Q: What does r2SCAN ΔSCF on r2SCAN+rVV10 geometries give for a surface Zr atom (bonded to 5 O, and to F of the adsorbate; 1.4 Å below the adsorbate-free surface's top heavy atom) beside reacted XeF2 (split into Xe (on Zr) and 2 × F (on Zr)) on bare monoclinic ZrO2(-111) (coverage 0.75 per nm²) (remark: its lab check passed, but had no case like this; other products may be lower; less sure for a transition metal in a compound)?
A: The Zr 3d5/2 CLS relative to the substrate component is 0.10 eV, the initial-state part of BE(Zr 3d5/2) − BE(substrate Zr 3d5/2) is -0.12 eV and the core-hole screening contribution to the Zr 3d5/2 BE shift relative to the substrate signal is 0.22 eV.